First-principles data

Task: estimate the DFT-HSE06 result for monoclinic Be2ZnTe3 (Cc).
Answer: κL along a at room temperature (HSE06, BTE) 18.78 W m-1 K-1, lattice thermal conductivity along the b axis at room temperature from the Boltzmann transport equation with HSE06 16.85 W m-1 K-1, HSE06 lattice thermal conductivity κ_lat in the c direction at room temperature from the phonon Boltzmann equation 18.41 W m-1 K-1, cutoff MFP giving half of the total lattice thermal conductivity at room temperature by the BTE with the HSE06 hybrid functional 226.0 nm, isotropic average of κl at room temperature in the absence of isotopic disorder (HSE06 Boltzmann transport calculation) 19.50 W m-1 K-1 and relative weight of the four-phonon channel in the scattering of phonons that carry heat, from HSE06-based Boltzmann transport at room temperature 7.0 %

Task: estimate the DFT-HSE06 result for monoclinic PtTeO4 (C2/c).
Answer: κL along a at room temperature (HSE06, BTE) 9.25 W m-1 K-1, lattice thermal conductivity along the b axis at room temperature from the Boltzmann transport equation with HSE06 7.69 W m-1 K-1, HSE06 lattice thermal conductivity κ_lat in the c direction at room temperature from the phonon Boltzmann equation 6.49 W m-1 K-1, cutoff MFP giving half of the total lattice thermal conductivity at room temperature by the BTE with the HSE06 hybrid functional 74.2 nm, isotropic average of κl at room temperature in the absence of isotopic disorder (HSE06 Boltzmann transport calculation) 7.95 W m-1 K-1 and relative weight of the four-phonon channel in the scattering of phonons that carry heat, from HSE06-based Boltzmann transport at room temperature 9.8 %

Task: estimate the DFT-HSE06 result for orthorhombic WYB4 (Pbam).
Answer: κL along a at room temperature (HSE06, BTE) 42.89 W m-1 K-1, lattice thermal conductivity along the b axis at room temperature from the Boltzmann transport equation with HSE06 38.66 W m-1 K-1, HSE06 lattice thermal conductivity κ_lat in the c direction at room temperature from the phonon Boltzmann equation 61.47 W m-1 K-1, cutoff MFP giving half of the total lattice thermal conductivity at room temperature by the BTE with the HSE06 hybrid functional 273.9 nm, isotropic average of κl at room temperature in the absence of isotopic disorder (HSE06 Boltzmann transport calculation) 50.55 W m-1 K-1 and relative weight of the four-phonon channel in the scattering of phonons that carry heat, from HSE06-based Boltzmann transport at room temperature 1.5 %

Task: estimate the DFT-HSE06 result for β-gallium sesquiselenide.
Answer: κL along a at room temperature (HSE06, BTE) 5.54 W m-1 K-1, lattice thermal conductivity along the b axis at room temperature from the Boltzmann transport equation with HSE06 4.37 W m-1 K-1, HSE06 lattice thermal conductivity κ_lat in the c direction at room temperature from the phonon Boltzmann equation 6.03 W m-1 K-1, cutoff MFP giving half of the total lattice thermal conductivity at room temperature by the BTE with the HSE06 hybrid functional 85.9 nm, isotropic average of κl at room temperature in the absence of isotopic disorder (HSE06 Boltzmann transport calculation) 5.26 W m-1 K-1 and relative weight of the four-phonon channel in the scattering of phonons that carry heat, from HSE06-based Boltzmann transport at room temperature 11.3 %
As measured, Ga2Se3 (sphalerite, F-43m) has a thermal conductivity of 0.51 W/(m K) (300 K, lattice part).

Task: estimate the DFT-HSE06 result for tetragonal GaInAg2S4 (I-42m).
Answer: κL along a at room temperature (HSE06, BTE) 2.11 W m-1 K-1, lattice thermal conductivity along the b axis at room temperature from the Boltzmann transport equation with HSE06 2.11 W m-1 K-1, HSE06 lattice thermal conductivity κ_lat in the c direction at room temperature from the phonon Boltzmann equation 1.68 W m-1 K-1, cutoff MFP giving half of the total lattice thermal conductivity at room temperature by the BTE with the HSE06 hybrid functional 26.4 nm, isotropic average of κl at room temperature in the absence of isotopic disorder (HSE06 Boltzmann transport calculation) 1.97 W m-1 K-1 and relative weight of the four-phonon channel in the scattering of phonons that carry heat, from HSE06-based Boltzmann transport at room temperature 27.5 %

Q: What does DFT-HSE06 give for tetragonal InZn2AgTe4 (I-42m)?
A: The κL along a at room temperature (HSE06, BTE) is 4.30 W m-1 K-1, the lattice thermal conductivity along the b axis at room temperature from the Boltzmann transport equation with HSE06 is 4.30 W m-1 K-1, the HSE06 lattice thermal conductivity κ_lat in the c direction at room temperature from the phonon Boltzmann equation is 4.23 W m-1 K-1, the cutoff MFP giving half of the total lattice thermal conductivity at room temperature by the BTE with the HSE06 hybrid functional is 128.0 nm, the isotropic average of κl at room temperature in the absence of isotopic disorder (HSE06 Boltzmann transport calculation) is 4.32 W m-1 K-1 and the relative weight of the four-phonon channel in the scattering of phonons that carry heat, from HSE06-based Boltzmann transport at room temperature is 19.5 %.

Task: estimate the DFT-HSE06 result for tetragonal ordered Ga0.5Al0.5Sb (P-4m2).
Answer: κL along a at room temperature (HSE06, BTE) 47.57 W m-1 K-1, lattice thermal conductivity along the b axis at room temperature from the Boltzmann transport equation with HSE06 47.57 W m-1 K-1, HSE06 lattice thermal conductivity κ_lat in the c direction at room temperature from the phonon Boltzmann equation 42.99 W m-1 K-1, cutoff MFP giving half of the total lattice thermal conductivity at room temperature by the BTE with the HSE06 hybrid functional 1290.6 nm, isotropic average of κl at room temperature in the absence of isotopic disorder (HSE06 Boltzmann transport calculation) 47.05 W m-1 K-1 and relative weight of the four-phonon channel in the scattering of phonons that carry heat, from HSE06-based Boltzmann transport at room temperature 18.2 %

Task: estimate the DFT-HSE06 result for NaTa3O8 (Ibam).
Answer: κL along a at room temperature (HSE06, BTE) 3.99 W m-1 K-1, lattice thermal conductivity along the b axis at room temperature from the Boltzmann transport equation with HSE06 2.95 W m-1 K-1, HSE06 lattice thermal conductivity κ_lat in the c direction at room temperature from the phonon Boltzmann equation 2.69 W m-1 K-1, cutoff MFP giving half of the total lattice thermal conductivity at room temperature by the BTE with the HSE06 hybrid functional 7.5 nm, isotropic average of κl at room temperature in the absence of isotopic disorder (HSE06 Boltzmann transport calculation) 3.21 W m-1 K-1 and relative weight of the four-phonon channel in the scattering of phonons that carry heat, from HSE06-based Boltzmann transport at room temperature 12.1 %

Q: What does DFT-HSE06 give for hexagonal Cd7CaO8 (P-6m2)?
A: The κL along a at room temperature (HSE06, BTE) is 8.75 W m-1 K-1, the lattice thermal conductivity along the b axis at room temperature from the Boltzmann transport equation with HSE06 is 8.75 W m-1 K-1, the HSE06 lattice thermal conductivity κ_lat in the c direction at room temperature from the phonon Boltzmann equation is 17.26 W m-1 K-1, the cutoff MFP giving half of the total lattice thermal conductivity at room temperature by the BTE with the HSE06 hybrid functional is 122.8 nm, the isotropic average of κl at room temperature in the absence of isotopic disorder (HSE06 Boltzmann transport calculation) is 11.79 W m-1 K-1 and the relative weight of the four-phonon channel in the scattering of phonons that carry heat, from HSE06-based Boltzmann transport at room temperature is 13.0 %.

Q: What does DFT-HSE06 give for orthorhombic ZnRaOSe (Cmcm)?
A: The κL along a at room temperature (HSE06, BTE) is 1.85 W m-1 K-1, the lattice thermal conductivity along the b axis at room temperature from the Boltzmann transport equation with HSE06 is 1.27 W m-1 K-1, the HSE06 lattice thermal conductivity κ_lat in the c direction at room temperature from the phonon Boltzmann equation is 2.61 W m-1 K-1, the cutoff MFP giving half of the total lattice thermal conductivity at room temperature by the BTE with the HSE06 hybrid functional is 12.2 nm, the isotropic average of κl at room temperature in the absence of isotopic disorder (HSE06 Boltzmann transport calculation) is 1.93 W m-1 K-1 and the relative weight of the four-phonon channel in the scattering of phonons that carry heat, from HSE06-based Boltzmann transport at room temperature is 17.9 %.

Task: estimate the DFT-HSE06 result for beta′-lithium nickel phosphate (remark: without scattering by spins).
Answer: κL along a at room temperature (HSE06, BTE) 7.80 W m-1 K-1, lattice thermal conductivity along the b axis at room temperature from the Boltzmann transport equation with HSE06 8.33 W m-1 K-1, HSE06 lattice thermal conductivity κ_lat in the c direction at room temperature from the phonon Boltzmann equation 8.47 W m-1 K-1, isotropic average of κl at room temperature in the absence of isotopic disorder (HSE06 Boltzmann transport calculation) 8.29 W m-1 K-1 and κL along the highest-κL direction (BTE, HSE06, 300 K) 8.47 W m-1 K-1

Q: What does DFT-HSE06 give for orthorhombic TaCa3N3 (Cmcm)?
A: The κL along a at room temperature (HSE06, BTE) is 4.57 W m-1 K-1, the lattice thermal conductivity along the b axis at room temperature from the Boltzmann transport equation with HSE06 is 5.42 W m-1 K-1, the HSE06 lattice thermal conductivity κ_lat in the c direction at room temperature from the phonon Boltzmann equation is 6.36 W m-1 K-1, the cutoff MFP giving half of the total lattice thermal conductivity at room temperature by the BTE with the HSE06 hybrid functional is 32.4 nm, the isotropic average of κl at room temperature in the absence of isotopic disorder (HSE06 Boltzmann transport calculation) is 5.47 W m-1 K-1 and the relative weight of the four-phonon channel in the scattering of phonons that carry heat, from HSE06-based Boltzmann transport at room temperature is 9.6 %.

Task: estimate the DFT-HSE06 result for beta′-molybdic anhydride (P2_1/c).
Answer: κL along a at room temperature (HSE06, BTE) 7.63 W m-1 K-1, lattice thermal conductivity along the b axis at room temperature from the Boltzmann transport equation with HSE06 3.16 W m-1 K-1, HSE06 lattice thermal conductivity κ_lat in the c direction at room temperature from the phonon Boltzmann equation 3.76 W m-1 K-1, cutoff MFP giving half of the total lattice thermal conductivity at room temperature by the BTE with the HSE06 hybrid functional 4.4 nm, isotropic average of κl at room temperature in the absence of isotopic disorder (HSE06 Boltzmann transport calculation) 4.91 W m-1 K-1 and relative weight of the four-phonon channel in the scattering of phonons that carry heat, from HSE06-based Boltzmann transport at room temperature 14.2 %

Task: estimate the DFT-HSE06 result for franklinite (zinc iron oxide) (remark: without scattering by spins).
Answer: κL along a at room temperature (HSE06, BTE) 17.49 W m-1 K-1, lattice thermal conductivity along the b axis at room temperature from the Boltzmann transport equation with HSE06 17.49 W m-1 K-1, HSE06 lattice thermal conductivity κ_lat in the c direction at room temperature from the phonon Boltzmann equation 17.49 W m-1 K-1, isotropic average of κl at room temperature in the absence of isotopic disorder (HSE06 Boltzmann transport calculation) 17.67 W m-1 K-1 and κL along the highest-κL direction (BTE, HSE06, 300 K) 17.49 W m-1 K-1
As measured, ZnFe2O4 (Fd-3m) has a thermal conductivity of 0.04 W/(cm K) (ceramic, 300 K, sintered at 1300 C, longitudinal heat flow).

Q: What does DFT-HSE06 give for SnGe2Si (I-42d)?
A: The κL along a at room temperature (HSE06, BTE) is 31.46 W m-1 K-1, the lattice thermal conductivity along the b axis at room temperature from the Boltzmann transport equation with HSE06 is 31.46 W m-1 K-1, the HSE06 lattice thermal conductivity κ_lat in the c direction at room temperature from the phonon Boltzmann equation is 27.20 W m-1 K-1, the cutoff MFP giving half of the total lattice thermal conductivity at room temperature by the BTE with the HSE06 hybrid functional is 450.1 nm, the isotropic average of κl at room temperature in the absence of isotopic disorder (HSE06 Boltzmann transport calculation) is 34.40 W m-1 K-1 and the relative weight of the four-phonon channel in the scattering of phonons that carry heat, from HSE06-based Boltzmann transport at room temperature is 8.2 %.

Task: estimate the DFT-HSE06 result for rhombohedral FeCu3Na4O8 (R-3m) (remark: without scattering by spins, k-mesh untested).
Answer: κL along a at room temperature (HSE06, BTE) 16.73 W m-1 K-1, lattice thermal conductivity along the b axis at room temperature from the Boltzmann transport equation with HSE06 16.73 W m-1 K-1, HSE06 lattice thermal conductivity κ_lat in the c direction at room temperature from the phonon Boltzmann equation 8.96 W m-1 K-1, isotropic average of κl at room temperature in the absence of isotopic disorder (HSE06 Boltzmann transport calculation) 14.24 W m-1 K-1 and κL along the highest-κL direction (BTE, HSE06, 300 K) 16.73 W m-1 K-1

Q: What does DFT-HSE06 give for pyrochlore yttrium digermanate?
A: The κL along a at room temperature (HSE06, BTE) is 6.39 W m-1 K-1, the lattice thermal conductivity along the b axis at room temperature from the Boltzmann transport equation with HSE06 is 6.39 W m-1 K-1, the HSE06 lattice thermal conductivity κ_lat in the c direction at room temperature from the phonon Boltzmann equation is 6.39 W m-1 K-1, the cutoff MFP giving half of the total lattice thermal conductivity at room temperature by the BTE with the HSE06 hybrid functional is 39.2 nm, the isotropic average of κl at room temperature in the absence of isotopic disorder (HSE06 Boltzmann transport calculation) is 6.43 W m-1 K-1 and the relative weight of the four-phonon channel in the scattering of phonons that carry heat, from HSE06-based Boltzmann transport at room temperature is 11.9 %.

Task: estimate the DFT-HSE06 result for orthorhombic Hf2LiN3 (Cmcm).
Answer: κL along a at room temperature (HSE06, BTE) 12.59 W m-1 K-1, lattice thermal conductivity along the b axis at room temperature from the Boltzmann transport equation with HSE06 11.27 W m-1 K-1, HSE06 lattice thermal conductivity κ_lat in the c direction at room temperature from the phonon Boltzmann equation 24.62 W m-1 K-1, cutoff MFP giving half of the total lattice thermal conductivity at room temperature by the BTE with the HSE06 hybrid functional 97.7 nm, isotropic average of κl at room temperature in the absence of isotopic disorder (HSE06 Boltzmann transport calculation) 16.27 W m-1 K-1 and relative weight of the four-phonon channel in the scattering of phonons that carry heat, from HSE06-based Boltzmann transport at room temperature 7.4 %

Task: estimate the DFT-HSE06 result for tetragonal Al2MgGeN4 (I-42m).
Answer: κL along a at room temperature (HSE06, BTE) 94.05 W m-1 K-1, lattice thermal conductivity along the b axis at room temperature from the Boltzmann transport equation with HSE06 94.05 W m-1 K-1, HSE06 lattice thermal conductivity κ_lat in the c direction at room temperature from the phonon Boltzmann equation 90.46 W m-1 K-1, cutoff MFP giving half of the total lattice thermal conductivity at room temperature by the BTE with the HSE06 hybrid functional 190.4 nm, isotropic average of κl at room temperature in the absence of isotopic disorder (HSE06 Boltzmann transport calculation) 105.02 W m-1 K-1 and relative weight of the four-phonon channel in the scattering of phonons that carry heat, from HSE06-based Boltzmann transport at room temperature 1.5 %

Task: estimate the DFT-HSE06 result for MgCdZn2S4 (I-42m).
Answer: κL along a at room temperature (HSE06, BTE) 11.97 W m-1 K-1, lattice thermal conductivity along the b axis at room temperature from the Boltzmann transport equation with HSE06 11.97 W m-1 K-1, HSE06 lattice thermal conductivity κ_lat in the c direction at room temperature from the phonon Boltzmann equation 11.51 W m-1 K-1, cutoff MFP giving half of the total lattice thermal conductivity at room temperature by the BTE with the HSE06 hybrid functional 231.5 nm, isotropic average of κl at room temperature in the absence of isotopic disorder (HSE06 Boltzmann transport calculation) 12.23 W m-1 K-1 and relative weight of the four-phonon channel in the scattering of phonons that carry heat, from HSE06-based Boltzmann transport at room temperature 11.6 %

Q: What does DFT-HSE06 give for Ag2ZnSnS4 (I-42m)?
A: The κL along a at room temperature (HSE06, BTE) is 2.30 W m-1 K-1, the lattice thermal conductivity along the b axis at room temperature from the Boltzmann transport equation with HSE06 is 2.30 W m-1 K-1, the HSE06 lattice thermal conductivity κ_lat in the c direction at room temperature from the phonon Boltzmann equation is 1.73 W m-1 K-1, the cutoff MFP giving half of the total lattice thermal conductivity at room temperature by the BTE with the HSE06 hybrid functional is 26.2 nm, the isotropic average of κl at room temperature in the absence of isotopic disorder (HSE06 Boltzmann transport calculation) is 2.13 W m-1 K-1 and the relative weight of the four-phonon channel in the scattering of phonons that carry heat, from HSE06-based Boltzmann transport at room temperature is 28.5 %.

Task: estimate the DFT-HSE06 result for B-type diterbium trioxide.
Answer: κL along a at room temperature (HSE06, BTE) 3.31 W m-1 K-1, lattice thermal conductivity along the b axis at room temperature from the Boltzmann transport equation with HSE06 4.01 W m-1 K-1, HSE06 lattice thermal conductivity κ_lat in the c direction at room temperature from the phonon Boltzmann equation 2.93 W m-1 K-1, cutoff MFP giving half of the total lattice thermal conductivity at room temperature by the BTE with the HSE06 hybrid functional 26.9 nm, isotropic average of κl at room temperature in the absence of isotopic disorder (HSE06 Boltzmann transport calculation) 3.43 W m-1 K-1 and relative weight of the four-phonon channel in the scattering of phonons that carry heat, from HSE06-based Boltzmann transport at room temperature 12.6 %

Task: estimate the DFT-HSE06 result for tetragonal AlSrGeF (P4/nmm) (remark: without scattering by electrons; metallic, and in good metals electrons carry most of the heat; the lattice part leaves out scattering by electrons, so may be too high).
Answer: κL along a at room temperature (HSE06, BTE) 7.02 W m-1 K-1, lattice thermal conductivity along the b axis at room temperature from the Boltzmann transport equation with HSE06 7.02 W m-1 K-1, HSE06 lattice thermal conductivity κ_lat in the c direction at room temperature from the phonon Boltzmann equation 2.66 W m-1 K-1, isotropic average of κl at room temperature in the absence of isotopic disorder (HSE06 Boltzmann transport calculation) 5.63 W m-1 K-1 and κL along the highest-κL direction (BTE, HSE06, 300 K) 7.02 W m-1 K-1

Task: estimate the DFT-HSE06 result for tetragonal ordered Mg0.6Hg0.4Se (I-4m2).
Answer: κL along a at room temperature (HSE06, BTE) 2.26 W m-1 K-1, lattice thermal conductivity along the b axis at room temperature from the Boltzmann transport equation with HSE06 2.26 W m-1 K-1, HSE06 lattice thermal conductivity κ_lat in the c direction at room temperature from the phonon Boltzmann equation 1.00 W m-1 K-1, cutoff MFP giving half of the total lattice thermal conductivity at room temperature by the BTE with the HSE06 hybrid functional 13.9 nm, isotropic average of κl at room temperature in the absence of isotopic disorder (HSE06 Boltzmann transport calculation) 1.89 W m-1 K-1 and relative weight of the four-phonon channel in the scattering of phonons that carry heat, from HSE06-based Boltzmann transport at room temperature 28.0 %